First-principles data

Ga2AlSbAs2 (P3m1) was studied in vdW-DF-C09, where its mean atomic volume equals 25.5 A^3/atom.
AgAsO2 (C2) (+1.5% uniaxial strain parallel to [001]) was studied in PBEsol, where its mean atomic volume equals 16.3 A^3/atom.